DFT results

Task: estimate the LAK on r2SCAN geometries result for a Zn atom (bonded to 4 O; 2.82 Å from the defect) at an O vacancy holding two H (charge 0; as two H on metals; the missing O was bonded to 1 In, 2 Ga and 1 Zn; nearest metals Ga at 2.0 Å, Ga at 2.2 Å, In at 2.3 Å, Zn at 2.8 Å and Ga at 3.4 Å) in amorphous In-Ga-Zn-O (In:Ga:Zn = 2:3:1) (remark: such values missed their lab check; a learned potential made the glass).
Answer: C_Q (e²qQ/h) of ⁶⁷Zn 47.0 MHz

Task: estimate the rev-vdW-DF2 result for the band of the rock of CH3 bonded to C (mixed with the C-C stretch of CH2 bonded to C and Si; wag of CH2 bonded to C and Si; the lower in wavenumber of 2 such; one mode per cell) at the reacting site before the step O-H* + O-Si(nPr)Cl2* → (O)2Si(nPr)Cl* + HCl (earlier: Si(nPr)Cl3 binds at O-H and loses Cl as HCl) on amorphous SiO$_{2}$ surface carrying 4.1 × 10¹⁴ OH/cm² (cell covering 1.5 square nanometres) (remark: not checked against measurements; one small patch, and a learned potential made the glass).
Answer: integrated IR absorption intensity per cell, polarised along the surface normal 0.0 km/mol

Q: What does RPBE//rev-vdW-DF2 give for SiH$_{3}$Cl* dissociation to SiH$_{3}$* + Cl* on the (10$\bar{1}$2) face of Si-terminated TaSi$_{2}$ carrying 7.9 CH$_{3}$ per nm² (1.53 nm² of surface per periodic cell) (remark: not checked against measurements; the surface itself rearranges; an adsorbed state may be short-lived; it may split as it lands; the layer has a lower arrangement that the search missed)?
A: The ΔE$_{r}$ (each adsorbed species calculated separately) is -0.59 eV.

Q: What does r2SCAN molecular dynamics give for one impact of a neutral 25 eV Ar atom on hydroxylated monoclinic HfO2(-111), with 2.3 terminal OH and 2.3 bridging OH per nm², after 4.6 exchanges per nm² of OH for Cl (incident along the normal, aimed at a point 0.1 Å from the highest Hf atom, on a line that passes 1.97 Å from Cl 1.2 Å above the top and 0.10 Å from Hf 0.3 Å below the top, slab at 0 K, depths below the host's highest atom, negative above it) (remark: the total energy wasn't well conserved; one trajectory, not a mean)?
A: The kinetic energy of the substrate at t = 369.7 fs is 5.13 eV.

Task: estimate the r2SCAN+rVV10 result for a shorted capacitor of wurtzite ZnO (0001) between WSi2(110) electrodes (8 cation planes thick, tetragonal WSi2 strained to fit the film, abrupt single-domain model) (remark: the same calculation in HSE06 missed its lab check; the electrode is strained by up to 5.8%; carriers spilled into the film in r2SCAN+rVV10, so barriers and fields reflect a pinned band edge, not the interface).
Answer: electron Schottky barrier height with polarization pointing away from the interface -0.86 eV, n-type Schottky barrier with polarisation pointing towards the interface 0.30 eV, hole Schottky barrier height with polarization pointing away from the interface 2.05 eV and Schottky barrier for holes Φ$_{Bp}$ (P toward the contact) 0.88 eV

Q: What does r2SCAN give for dissolved Cd in titanium disilicide in Cmcm, orthorhombic (chemical potentials bounded by the elemental phases or spontaneous vacancy formation, competing compounds not considered) (remark: not checked against measurements)?
A: The equilibrium activation energy for diffusion by the interstitial mechanism, relative to its most stable site (Ti-rich limit) is 6.53 eV and the equilibrium activation energy for diffusion by the interstitial mechanism, relative to its most stable site (Si-rich limit) is 5.83 eV.

Task: estimate the r2SCAN result for O on S's site next to a vacancy of Mo in 2H-MoS2 in P63/mmc (2H polytype, at the measured lattice, charge -2, C1 symmetry, local vibrational mode: the only one found about its light atoms) (remark: the structure may be metastable in r2SCAN).
Answer: harmonic frequency 613 cm-1 and harmonic frequency ω with the defect oxygen atom labeled as ¹⁸O instead of ¹⁶O 583 cm-1

Task: estimate the RPBE//rev-vdW-DF2 result for bond scission in adsorbed SiHC(CH3)(NCH3)2 yielding SiC(CH3)(NCH3)2* + H* on the Ni/Si termination of NiSi(010) (Miller indices for b < a < c) (remark: not checked against measurements; the surface itself rearranges; a pose that displaces a surface atom is lower).
Answer: ΔE$_{r}$ (each adsorbed species calculated separately) -0.06 eV

Q: What does r2SCAN on HSE06 geometries give for the Al–B complex ($\mathrm{Al_{Si}}$–$\mathrm{B_{C}}$) in 4H-carborundum (4H polytype, charge -1, spin 1/2, on the hexagonal site of Si and the quasi-cubic site of C, about Cs symmetry, nucleus: C with 3 Si at 1.85 to 1.86 Å and 1 Al at 1.96 Å, 3.27 Å from the atom with the most spin, mean of 2 alike) (remark: in a test radical the isotropic part was over 25% off the all-electron value)?
A: The isotropic ¹³C hyperfine coupling constant is 14.5 MHz and the dipolar ¹³C hyperfine coupling constant T (A∥ = a$_{iso}$ + 2T) is 4.97 MHz.

Task: estimate the r2SCAN on r2SCAN+rVV10 geometries result for a surface O atom (bonded to 2 Ta, and to Ti of the adsorbate; 1.8 Å below the adsorbate-free surface's top heavy atom) beside the adsorbed product of the step O-Ti(OiPr)3* + H2O → O-Ti(OH)(OiPr)2* + iPrOH (earlier: Ti(OiPr)4 binds at O-H and loses OiPr as iPrOH) on non-crystalline Ta$_{2}$O$_{5}$ carrying 4.7 OH per nm² of surface (at a coverage of 0.79/nm²) (remark: one small patch, and a learned potential made the glass; the surface is metastable, as it has a lower form; the product may have lower forms).
Answer: net Bader charge of the oxygen atom in the ground state -1.24 e and Bader charge on O in the core-hole state, including the charge of the hole -0.77 e

Task: estimate the ωB97M-V/SMD//B3LYP-D4 result for the aqueous cleavage of the Si-Br bond of Si(SiH3)3-Br (a cluster model of silicon after a halogen's etch) by water (helped by H3PO4) (3 further explicit waters, etchant at 1 mol/L, associative path) (remark: this method missed its lab check; no saddle was found, so a constrained structure stands in for it).
Answer: E$_{el}$(TS1, Si-O formation) − E$_{el}$(separated reactants) -30.6 kJ/mol

Task: estimate the r2SCAN result for a Zn atom (bonded to 4 O; 3.63 Å from the defect) at an O vacancy (charge +2; the missing O was bonded to 1 Ga and 2 Zn; nearest metals Zn at 2.3 Å, Zn at 2.6 Å, Ga at 2.9 Å, Zn at 3.1 Å and Zn at 3.1 Å) in amorphous GaZnO_x (Ga/Zn = 1/2) (remark: such values missed their lab check; a learned potential made the glass; the sign means little, as η is near 1).
Answer: C_Q (e²qQ/h) of ⁶⁷Zn -27.3 MHz and quadrupole asymmetry parameter η 0.93

Task: estimate the r2SCAN result for an O atom (bonded to 2 In, 1 Ga and 1 Zn; 3.59 Å from the defect) at interstitial H (charge +1; as a hydroxyl; nearest metals Zn at 2.4 Å, Ga at 2.5 Å, In at 2.7 Å, Zn at 2.8 Å and Zn at 2.9 Å) in amorphous In-Ga-Zn oxide (In:Ga:Zn = 1:2:1) (remark: not checked against measurements; a learned potential made the glass; without the cell's charged background, about 0.2 eV higher per unit of positive charge; with the core hole its sign may differ).
Answer: O 1s XPS binding energy shift (initial-state approximation) referenced to the mean of all O sites in the defect-free film 0.41 eV and O 1s BE shift (initial state only, same atom, defective minus pristine) 0.04 eV

Q: What does PBEsol ΔSCF on r2SCAN+rVV10 geometries give for a surface Ge atom (bonded to 3 O of the adsorbate; 2.4 Å above the adsorbate-free surface's top heavy atom) beside reacted RuO4 (split into GeHO3Ru (with GeH from the slab, on Ge) and O (on Ge)) on Ge(100)-(2×1):H with H–Ge–Ge–H dimers (at a coverage of 0.78/nm²) (remark: its lab check passed, but had no case like this; a 3p hole stands in for the 3d one; other products may be lower)?
A: The Ge 3d5/2 BE (vs. E$_{vac}$ of the adsorbate-free surface, one-point calibration to experiment) is 34.52 eV and the Ge 3d5/2 chemical shift referenced to the substrate's own Ge 3d5/2 line is 0.82 eV.

Q: What does r2SCAN give for H migration by the interstitial mechanism in Ta5N6 in P63/mcm (at the highest saddle for diffusion in three dimensions, H next to 1 N) (remark: the real crystal is probably full of vacancies, unlike this ideal one)?
A: The QTAIM atomic charge q(H) is 0.22 e and the Bader atomic volume of hydrogen is 1.7 Å3.

Task: estimate the r2SCAN with semicore states result for an O atom (bonded to 2 In and 2 Ga at 1.90 to 2.28 Å) in amorphous InGaO_x (In/Ga = 1/2) (undefected host, quenched structure no. 6) (remark: such values missed their lab check; a learned potential made the glass; the sign means little, as η is near 1).
Answer: ¹⁷O quadrupole coupling C_Q (eQV_zz/h) -1.81 MHz

Task: estimate the DD-PBE0 on HSE06 geometries result for the F–F complex ($\mathrm{F_{O}}$–$\mathrm{F_{O}}$) in ordered Hf$_{0.5}$Zr$_{0.5}$O$_{2}$ in Pc, monoclinic (polar orthorhombic phase, Hf and Zr in alternate (001) planes, charge +1, spin 1/2, on the O site with 1 Hf and 2 Zr at a mean 2.11 Å and the O site with 2 Hf and 1 Zr at a mean 2.11 Å, about C1 symmetry, nucleus: O with 2 Zr at 2.13 to 2.14 Å and 2 Hf at 2.13 to 2.28 Å, 2.13 Å from the atom with the most spin) (remark: this charge is never the stable one).
Answer: ¹⁷O Fermi contact term -1.78 MHz, anisotropic ¹⁷O hyperfine coupling constant b (A∥ = a + 2b) -6.13 MHz, nuclear quadrupole coupling constant of ¹⁷O 1.07 MHz and net spin within the atom's Voronoi cell 0.067 electrons

Q: What does RPBE//rev-vdW-DF2 give for the bond-breaking step CH$_{3}$CH(CH$_{3}$)OH* → CH$_{3}$CH(CH$_{3}$)O* + hydrogen adatom on iridium (111) with a preadsorbed CO density of 7.8 nm⁻² (1.03 nm² of surface per periodic cell) (remark: the layer rearranges into a higher form than its reference, and a lower one may exist)?
A: The transition-state energy relative to that on the clean surface, both referenced to the gas phase is 1.05 eV.

Task: estimate the r2SCAN result for an O atom (neighbours In at 2.06 Å (which has 5 O), In at 2.18 Å (6 O), In at 2.19 Å (5 O), In at 2.25 Å (5 O); 2.39 Å from the defect) at an O vacancy holding two H (charge 0; as two H on metals; the missing O was bonded to 4 In; nearest metals In at 1.9 Å, In at 2.1 Å, In at 2.4 Å, In at 2.6 Å and In at 3.4 Å) in amorphous InZnO_x (In/Zn = 2/1) (remark: not checked against measurements; a learned potential made the glass; with the core hole its sign may differ).
Answer: O 1s XPS binding energy shift (initial-state approximation) referenced to the mean of all O sites in the defect-free film 0.39 eV and O 1s BE shift (initial state only, same atom, defective minus pristine) 0.41 eV

Q: What does HSE06 on r2SCAN geometries give for Sn-doped GaSb (F-43m, 6.25% of Ga sites substituted, 1.1×10²¹ cm⁻³) (periodically arranged neutral impurities, cell dimensions from r2SCAN+rVV10 for the undoped crystal, no spin-orbit interaction) (remark: this method missed its lab check; the sampled k-points may miss some valleys)?
A: The Fermi level position with respect to the valence band edge (E$_{F}$ − E$_{v}$) is 1.376 eV, the increase in the optical absorption threshold energy is 0.586 eV, the optical (conductivity) effective mass of electrons is 0.199 m_0 and the unscreened free-carrier plasma energy is 2.76 eV.

Q: What does HSE06 give for Na-doped m-Hf$_{0.5}$Zr$_{0.5}$O$_{2}$ (P21/c), 6.25 cat% Na, with 4.69% compensating O vacancies (fully relaxed, single Hf$_{15}$Zr$_{15}$Na$_{2}$O$_{61}$ SQS) (remark: not checked against measurements)?
A: The mean optical dielectric constant is 4.21.

Task: estimate the r2SCAN+rVV10 result for a top Sn atom (originally bonded to 5 O and 1 F) carrying 2 OCH3 (the surface has 2 F fewer) on fluorinated (110)-oriented rutile SnO$_{2}$ with a surface fluorine concentration of 9.3 atoms nm⁻² (simulation cell with a 1.29 nm² cross-section parallel to the surface) (remark: a state may be metastable; sensitive to the slab's thickness).
Answer: q$_{Bader}$(Sn) 2.56 e, net Bader charge of all ligands -1.17 e, outward atomic displacement of Sn 0.06 angstrom, shortest bond length between the Sn atom and the surface 2.06 angstrom and number of remaining Sn–surface bonds 4

Task: estimate the LDA on r2SCAN+rVV10 geometries result for a polar o-phase (Pca21) Hf$_{0.5}$Zr$_{0.5}$O$_{2}$ (001) layer between two grounded Si-terminated CoSi$_{2}$ (001) contacts (8 cation planes thick, ordered alloy, fluorite-type CoSi2 strained to fit the film, abrupt single-domain model, polarization counted from cubic fluorite, with 1/2 H added for each outermost cation at its top interface, polarized away from the top interface) (remark: not checked against measurements; the electrode is strained by up to 5.1%).
Answer: shift in the top-electrode electron injection barrier, referenced to the stoichiometric interface -0.17 eV

Task: estimate the HSE06 on r2SCAN geometries result for a Zn atom (bonded to 5 O; 2.50 Å from the defect) at interstitial H (charge -1; as a hydroxyl; nearest metals Zn at 2.4 Å, Zn at 2.5 Å, In at 2.7 Å, In at 2.9 Å and In at 3.0 Å) in amorphous In-Ga-Zn-O (In:Ga:Zn = 2:1:2) (remark: such values missed their lab check; a learned potential made the glass; it may ionize in a larger cell; metals trap two of the electrons, and in HSE06 such forms are almost never as stable as charge +1; includes a lasting rearrangement of the glass).
Answer: C_Q (e²qQ/h) of ⁶⁷Zn 20.6 MHz

Task: estimate the DD-PBE0 result for an additional H2O unit in noncrystalline Ga$_{2}$O$_{3}$ (present as the molecule or as two hydroxyl species) (remark: a learned potential made the glass; not checked against measurements, and a related check on crystals missed).
Answer: σ over void-adjacent sites of E(2 OH) − E(molecule) 0.33 eV

Q: What does HSE06 on r2SCAN geometries give for an O atom (bonded to 2 In and 2 Zn; 3.87 Å from the defect) at interstitial H (charge -1; as a hydroxyl; nearest metals Zn at 2.5 Å, Zn at 2.6 Å, Ga at 2.6 Å, Zn at 2.7 Å and Zn at 3.0 Å) in amorphous In-Ga-Zn-O (In:Ga:Zn = 5:1:6) (remark: such values missed their lab check; a learned potential made the glass; it may ionize in a larger cell; metals trap two of the electrons, and in HSE06 such forms are almost never as stable as charge +1; includes a lasting rearrangement of the glass; the sign means little, as η is near 1)?
A: The ¹⁷O quadrupole coupling C_Q (eQV_zz/h) is -2.95 MHz.

Task: estimate the HSE06 on r2SCAN geometries result for c-SrTiO$_{3}$:Sb (Pm-3m) with Sb_Ti on 12.5% of Ti sites, 2.1×10²¹ cm⁻³ (neutral dopants arranged periodically, fixed undoped r2SCAN cell, without spin-orbit interaction) (remark: not checked against measurements; forms that distort the whole host were lower).
Answer: zone-folding-corrected Fermi velocity ratio v$_{F}$(doped)/v$_{F}$(undoped band) 0.93, spectral weight of the band crossing E$_{F}$ after unfolding 90 %, projection of the band onto Sb atoms at the Fermi surface 0.6 % and host band weight on the substitution site before doping (at the Fermi surface) 12 %

Q: What does DD-PBE0 on HSE06 geometries give for Si on Y's site next to a vacancy of O in cubic Y2O3 in Ia-3 (charge +2, spin 1/2, on the Y site with 6 O at a mean 2.28 Å, about C1 symmetry, nucleus: Y with 5 O at 2.20 to 2.51 Å, 4.01 Å from the atom with the most spin) (remark: hardly checked against measurements for such a metal; the orbital term is left out, and may be large; the isotropic part lacks core polarization)?
A: The ⁸⁹Y isotropic hyperfine coupling constant is -63.6 MHz and the A$_{dip}$(⁸⁹Y) (A∥ = A$_{iso}$ + 2A_dip) is -5.49 MHz.

Task: estimate the DD-r2SCAN result for the Sc–vacancy complex ($\mathrm{Sc_{Al}}$–$\mathrm{V_{N}}$) in wurtzite aluminium nitride in P6$_{3}$mc, hexagonal (ground-state configuration in each charge state) (remark: not checked against measurements).
Answer: relaxation volume in charge state 0 4.8 Å3, rate of change of formation energy with (001) in-plane biaxial tensile strain at charge 0 -183 meV/%, lowest slope of formation energy vs. tensile strain among defect orientations, uniaxial stress along [100], charge 0 -105 meV/% and strain derivative of the defect formation energy for uniaxial stress along [100] (tensile strain positive), charge state 0, maximum over defect orientations -45 meV/%

Q: What does r2SCAN give for metallic silver in Fm$\bar{3}$m, cubic ([100] tensile deformation with full transverse and shear relaxation) (remark: past the first instability in r2SCAN)?
A: The d(Ag–Ag) (most elongated Ag–Ag bond, tensile strain ε = 12.5%) is 3.037 angstrom, the d(Ag–Ag) (most elongated Ag–Ag bond, tensile strain ε = 15%) is 3.070 angstrom, the d(Ag–Ag) (most elongated Ag–Ag bond, tensile strain ε = 17.5%) is 3.104 angstrom, the d(Ag–Ag) (most elongated Ag–Ag bond, tensile strain ε = 20%) is 3.139 angstrom, the d(Ag–Ag) (most elongated Ag–Ag bond, tensile strain ε = 22.5%) is 3.176 angstrom and the d(Ag–Ag) (most elongated Ag–Ag bond, tensile strain ε = 25%) is 3.213 angstrom.

Q: What does PBEsol on r2SCAN geometries give for Li diffusion by exchange with a vacancy in platinum dialuminide in Fm$\bar{3}$m, cubic (replacing aluminum, with an aluminum-site vacancy as its partner) (remark: not checked against measurements; activation energies built on it missed their lab check)?
A: The migration barrier in all three dimensions is 0.90 eV and the peak energy of the highest impurity–vacancy exchange step, measured from the most strongly bound impurity–vacancy pair is 0.22 eV.

Q: What does r2SCAN give for Ga on Si's site near the interface of pseudomorphic Si0.75Ge0.25 on Si(001) (depth 2.0 Å in Si (interface 1), site coordinated by 4 Si) (remark: one site in one model; shallow levels aren't counted)?
A: The q (E$_{VBM}$ ≤ E$_{F}$ ≤ E$_{CBM}$, Si$_{0.75}$Ge$_{0.25}$) is -1 e.